DFT results

YSc3In2N6 [P3m1] by SOGGA → formation energy -1.27 eV per atom
KNaPb2Br6 [R3] by r²SCAN → formation energy -1.50 eV per atom
Hg3SSeTe [P3m1] by LDA → formation energy -0.20 eV per atom
lanthanum oxide [R-3c] by r²SCAN+rVV10 → formation energy -3.68 eV per atom; vs measured: La2O3 (hexagonal, P-3m1): formation enthalpy -428.7 kcal/mol, or -3.718 eV/atom (298.15 K)
WAlSe2S2 [Cmmm] by r²SCAN → formation energy -0.56 eV per atom
Sr3Mg2CoO6 [C2] by r²SCAN → formation energy -2.57 eV per atom
AgInSn2 [Pmm2] by optB88-vdW (remark: doubtful: it includes the strain energy of another functional's geometry) → formation energy 0.06 eV per atom
Li2CaMg3Au6 [Cmmm] by OFR2 → formation energy -0.54 eV per atom
Cs2BaMg2S4 [C2/m] by r²SCAN → formation energy -1.76 eV per atom
HfZrTiO6 [P3m1] by GGA-PBEsol (remark: doubtful: it includes the strain energy of another functional's geometry) → formation energy -3.18 eV per atom
V2TiWS8 [Pmm2] by rVV10 → formation energy -1.02 eV per atom
ordered InAs0.8Sb0.2 [I-4m2] by r²SCAN → formation energy -0.35 eV per atom
ordered HfS1.5Se0.5 [Pm] by PET-MAD-S 1.6 (machine-learned potential) (remark: doubtful: it includes the strain energy of another functional's geometry) → formation energy -1.76 eV per atom
TaVAsP [Imm2] by RPA@r²SCAN → formation energy -0.76 eV per atom
Ti2IrN [R-3m] by LDA (remark: doubtful: it includes the strain energy of another functional's geometry) → formation energy -1.44 eV per atom
Na3Ca3AsSb2 [P-62m] by r²SCAN → formation energy -0.98 eV per atom
ordered RbLi2P0.5Sb0.5 [Pmm2] by r²SCAN → formation energy -0.66 eV per atom
AgInS2 [P-4m2] by r²SCAN+D3(BJ) (remark: doubtful: it includes the strain energy of another functional's geometry) → formation energy -0.61 eV per atom
TiPtRhZn [I-4m2] by RPA@r²SCAN → formation energy -0.85 eV per atom
Sc2GeN [P63/mmc] by MACE-MPA-0 (machine-learned potential) → formation energy -1.32 eV per atom
In3SbAs2 [I-4m2] by PET-MAD-S 1.6 (machine-learned potential) → formation energy -0.32 eV per atom
Sn2Cd3SeTe4 [R-3m] by rVV10 → formation energy -0.33 eV per atom
GaAl2B2Sb5 [R3m] by PET-MAD-S 1.6 (machine-learned potential) → formation energy 0.13 eV per atom
Y3CoNi2 [P4/mmm] by r²SCAN → formation energy -0.27 eV per atom